First-principles data

Q: What does r²SCAN on HSE06 geometries give for a F–La defect pair (F(O)–La(Hf)) in m-HfO₂ (charge +1, spin 1/2, on the O site with 3 Hf at a mean 2.08 Å, about C1 symmetry, nucleus: Hf with 7 O at 2.03 to 2.23 Å, 3.11 Å from the atom with the most spin)?
A: The spin-up minus spin-down electron count in the atom's Voronoi cell is -0.004 electrons.

Task: estimate the transition-state theory on RPBE//r²SCAN+rVV10 result for the etch step (*O)3Si(OH) + HF(g) → (*O)2SiF(OH) + *OH (HF breaking the Si-O back bond, with a neighbouring group of the surface as the proton's relay) on α-quartz SiO2(10-10) with 7.6 vicinal silanols per nm² (1.31 nm² cell) (remark: r2SCAN+rVV10 missed its lab check on barriers).
Answer: log10 reaction rate (s⁻¹ per free site, from gas, 1 Torr, 25 °C) -40.0, log10 reaction rate (s⁻¹ per free site, from gas, 1 Torr, 250 °C) -22.1, log10 reaction rate (s⁻¹ per free site, from gas, 1 Torr, 600 °C) -12.5, log10 k (k in s⁻¹, reaction from the adsorbed state, 25 °C) -34.6, log10 k (k in s⁻¹, reaction from the adsorbed state, 250 °C) -14.6 and log10 k (k in s⁻¹, reaction from the adsorbed state, 600 °C) -4.0